Computed values

Q: What does r2SCAN+SOC give for the Ru2PtAg (11-20) surface (No. 160) (4.1 Å film) (remark: doubtful: it includes the strain energy of another functional's geometry)?
A: The surface energy σ is 2.25 J/m2.